Simulation summary

The reaction O-H* + BuCCH → O-(BuCCH·H)* (BuCCH = 1-hexyne) on methylated a-SiO₂ (SiOCH model) with 2.8 Si-CH₃ and 1.4 OH per nm² (supercell area of 1.45 nm²) was studied in r2SCAN+rVV10 (remark: one patch of a glass that a learned potential made; the slab may have a lower form), where its qB(reacting O, TS) from Bader charge analysis equals -1.49 e and its qB(reacting H, TS) from Bader charge analysis equals 0.40 e.